Simulation summary

We ran r²SCAN on an In atom (with a share of the trapped electrons; neighbours O at 2.16, 2.17, 2.32 and 2.39 Å; nearest metal Ga at 2.64 Å; 2.59 Å from the defect) at an O vacancy holding one H (charge -1; as H on metal; the missing O was bonded to 2 Ga and 1 Zn; nearest metals Ga at 2.0 Å, Ga at 2.2 Å, In at 2.6 Å, Zn at 2.6 Å and Ga at 3.3 Å) in amorphous InGaZnO4 of low density (5.24 g/cm³) (remark: a learned potential made the glass; it may ionize in a larger cell; metals trap two of the electrons, and in HSE06 such forms are almost never as stable as charge +1) and found that its change in s-orbital occupation in the atomic sphere relative to the same atom in the defect-free structure is 0.15.